1. Mg2ScTaO6 (space group R3), -0.75% biaxial strain in the (0001) plane: PBEsol volume 10.8 Å³/atom